Simulation summary

We ran GGA-PBEsol on the (10-10) facet of hexagonal CrRh5 [P-62m, no. 189] (t_film = 8.0 Å) and found that its work function is 4.6 eV.
We ran vdW-DF3-opt2 on the (100) surface of SrAu2Ag2 [I4/mmm] (6.2 Å film) and found that its work function is 3.9 eV.
When the (110) facet of tetragonal Ca2MgSr2 [I4/mmm, no. 139] (t_film = 8.8 Å) is calculated with r²SCAN, the work function is 2.7 eV.
When the (010) surface of PdTeSe [P21/m] (7.8 Å film) is calculated with HLE17, the work function is 5.8 eV.